Simulation summary

Ba2Zn2AsSbF2 (space group P4mm), neutral missing Zn atom, 32-atom cell, from the pure elements
functional: MACE-MPA-0+D3(BJ) (machine-learned potential)
ΔE_f: 1.53 eV